DFT results

## K2Pr2IrO7 (R-3c, rhombohedral), 193Ir Mössbauer spectroscopy
r2SCAN results
quadrupole splitting (Ir): 0.84 mm/s
field gradient Vzz (Ir): 5.42 ×10²¹ V/m²
field gradient's asymmetry (Ir): 0.03

## Zn2GaPN4 (I-4), Mn on Zn's site, site 2a at 0 0 0, in equilibrium with the phases into which the crystal would decompose
r2SCAN with HSE06 band edges results
formation energy with Fermi level at valence band top (charge +3): -1.06 eV
formation energy with Fermi level at valence band top (charge +2): -0.99 eV
formation energy with Fermi level at valence band top (charge +1): -0.54 eV
formation energy with Fermi level at valence band top (charge 0): 0.48 eV

## Ba2YCrO6 (Fm-3m, cubic)
r2SCAN+U results
Curie temperature: 66 K
mean field temperature: 86 K
Curie Weiss temperature: 86 K
magnon bandwidth: 63 meV
spin wave stiffness: 231 meV Å²
exchange stiffness: 0.67 pJ/m

## Rh(001) on LiAlO2(100) (γ-LiAlO2 structure)
r2SCAN+rVV10 results
spacing: 2.18 Å